When AlFeCr7Ta3 (space group P3m1, trigonal) is calculated with SevenNet-0 (machine-learned potential), the ΔE_f is -0.22 eV per atom. When NaNCO (space group R3m, rhombohedral) ((0001) biaxial strain, ε_∥ = +2.4%, ε_⊥ = 0) is calculated with TASK, the effective mass of electrons is 0.66 m_e.